crystal & space group & case & functional & result & measured \\
\hline
rhombohedral PtIrMo$_{3}$B$_{3}$ & R3m & - & DFT (r2SCAN) & mass density 11.71 g cm⁻³; decomposition energy (negative if stable) 303 meV per atom; cohesive energy per atom 6.19 eV per atom; density of states at the Fermi level 0.65 per eV per atom & - \\
trigonal Pt$_{2}$NiSi$_{6}$ & P-3m1 & - & DFT (r2SCAN) & mass density 7.56 g cm⁻³; decomposition energy (negative if stable) 47 meV per atom; cohesive energy per atom 5.27 eV per atom; density of states at the Fermi level 0.25 per eV per atom & - \\
trigonal SnTa$_{2}$Zr$_{2}$C$_{3}$Sb & P3m1 & - & r2SCAN+rVV10 & mass density 9.40 g cm⁻³; decomposition energy (negative if stable) 109 meV per atom; cohesive energy per atom 7.08 eV per atom; density of states at the Fermi level 0.34 per eV per atom & - \\
tetragonal ScCu$_{4}$O$_{5}$ & I4/m & - & r2SCAN+rVV10 & mass density 6.49 g cm⁻³; decomposition energy (negative if stable) 174 meV per atom; cohesive energy per atom 4.86 eV per atom; density of states at the Fermi level 0.34 per eV per atom & - \\
tetragonal Nb$_{7}$Ba$_{2}$H$_{2}$O$_{8}$ & I4/mmm & - & DFT (r2SCAN) & mass density 6.46 g cm⁻³; decomposition energy (negative if stable) 136 meV per atom; cohesive energy per atom 6.08 eV per atom; density of states at the Fermi level 0.26 per eV per atom & - \\
cubic Ir$_{3}$Ag$_{2}$O$_{9}$ & I23 & - & DFT (r2SCAN) & mass density 7.95 g cm⁻³; cohesive energy per atom 4.34 eV per atom; density of states at the Fermi level 0.334 per eV per atom & - \\
triclinic Sn$_{5}$Te$_{6}$ & P-1 & - & DFT (r2SCAN) & mass density 6.29 g cm⁻³; decomposition energy (negative if stable) 39 meV per atom; cohesive energy per atom 2.93 eV per atom; density of states at the Fermi level 0.07 per eV per atom & - \\
Sr7Nb2O12 & R-3 & - & MS2 & mass density 5.05 g cm⁻³ & - \\
cubic Zn$_{4}$Ir$_{3}$Ni & Im-3m & - & revTPSS & mass density 14.35 g cm⁻³; density of states at the Fermi level 0.53 per eV per atom & - \\
LuMn26Co27 & Pm-3m & - & DFT (r2SCAN) & mass density 8.31 g cm⁻³; decomposition energy (negative if stable) 103 meV per atom; cohesive energy per atom 4.09 eV per atom; density of states at the Fermi level 0.77 per eV per atom & - \\
CuIn31P31I & R3m & no spin & r2SCAN+rVV10 & mass density 4.78 g cm⁻³; cohesive energy per atom 3.41 eV per atom & - \\
tetragonal Cu$_{4}$KS$_{3}$ & P4/mmm & - & DFT (r2SCAN) & mass density 4.68 g cm⁻³; decomposition energy (negative if stable) 3 meV per atom; cohesive energy per atom 3.68 eV per atom; density of states at the Fermi level 0.42 per eV per atom & density 4.565 g/cm³ (tetragonal, X-ray density) \\
TiNi3-type Pd$_{3}$Th & P6$_{3}$/mmc & - & DFT (r2SCAN) & mass density 12.36 g cm⁻³; decomposition energy (negative if stable) -100 meV per atom; cohesive energy per atom 5.51 eV per atom; density of states at the Fermi level 0.22 per eV per atom & - \\
hexagonal Ni$_{6}$WHf & P6$_{3}$/mmc & - & DFT (r2SCAN) & mass density 12.27 g cm⁻³; cohesive energy per atom 5.47 eV per atom; density of states at the Fermi level 0.857 per eV per atom & - \\
Ir2Mo3O12 & P213 & - & r2SCAN+U & mass density 4.82 g cm⁻³; decomposition energy (negative if stable) 72 meV per atom & - \\
cubic Co$_{8}$Fe$_{3}$Si$_{5}$ & Pm-3m & - & DFT (r2SCAN) & mass density 7.46 g cm⁻³; decomposition energy (negative if stable) 28 meV per atom; cohesive energy per atom 5.09 eV per atom; density of states at the Fermi level 0.14 per eV per atom & - \\
γ′-V2O5 & Pnma & - & DFT (r2SCAN) & mass density 3.28 g cm⁻³; cohesive energy per atom 5.81 eV per atom & V2O5 (Pmmn): cohesive energy 5.56 eV per atom; V2O5 (rhombic, Pmmn): density 3.357 g/cm³ (291 K) \\
monoclinic AuMnTe$_{4}$ & P2$_{1}$/c & - & DFT (r2SCAN) & mass density 7.66 g cm⁻³; decomposition energy (negative if stable) 66 meV per atom; cohesive energy per atom 2.80 eV per atom; density of states at the Fermi level 0.37 per eV per atom & - \\
BaB2O4 & R-3 & - & r2SCAN+rVV10 & mass density 3.80 g cm⁻³; decomposition energy (negative if stable) 28 meV per atom; cohesive energy per atom 6.67 eV per atom & BaB2O4 (R3c): density 3.751 g/cm³ (single crystal, X-ray density, X-ray diffraction) \\
monoclinic Ca$_{3}$HgO$_{6}$ & C2 & - & DFT (r2SCAN) & mass density 4.70 g cm⁻³; decomposition energy (negative if stable) 16 meV per atom; cohesive energy per atom 4.42 eV per atom & - \\
TlV3O8 & P21/m & - & r2SCAN+rVV10 & mass density 5.13 g cm⁻³; decomposition energy (negative if stable) -10 meV per atom; cohesive energy per atom 5.70 eV per atom & - \\
tetragonal Ti$_{3}$MgC$_{2}$N$_{2}$ & P4/mmm & - & DFT (r2SCAN) & mass density 4.62 g cm⁻³; cohesive energy per atom 6.23 eV per atom; density of states at the Fermi level 0.13 per eV per atom & - \\
trigonal Ga$_{2}$SiS$_{2}$ & P-3m1 & - & r2SCAN+D4 & mass density 3.59 g cm⁻³; decomposition energy (negative if stable) 21 meV per atom & - \\
tetragonal SnRu$_{4}$Ti$_{2}$Ge & I4$_{1}$/amd & - & DFT (r2SCAN) & mass density 9.88 g cm⁻³; decomposition energy (negative if stable) 12 meV per atom; cohesive energy per atom 5.90 eV per atom & - \\